First-principles data

compound & space group & case & functional & calculated band gap [eV] \\
\hline
IrGaAl$_{2}$ & Cmcm & in the CoGaAl$_{2}$ lattice & HSE06 & 0.00 \\